Computed values

Within BLYP+D3(BJ), NbCsNa$_{2}$O$_{4}$ (I-42m, no. 121) (biaxially strained by -1% in the (001) plane) is found to have a lowest zone-center optical phonon frequency (negative if imaginary) of 93.20 cm^-1, an average electronic part of the relative permittivity of 2.978, a static refractive index n(0) averaged over directions of 1.726 and a Δn (n$_{e}$ − n$_{o}$) of 0.013.
Within MACE-MPA-0 (machine-learned potential), SnNiIn (P4/nmm, no. 129) is found to have an E$_{form}$ of -0.10 eV/atom.
Within PET-MAD-S 1.6 (machine-learned potential), Ta2WRu3 (Amm2) is found to have an E$_{form}$ of -0.05 eV/atom.
Within DFT-r2SCAN, ordered Cd$_{0.5}$Mg$_{0.5}$S (Pmn2$_{1}$, no. 31) (uniaxial strain ∥ [001]: +1.2%) is found to have a static dielectric constant of 7.5.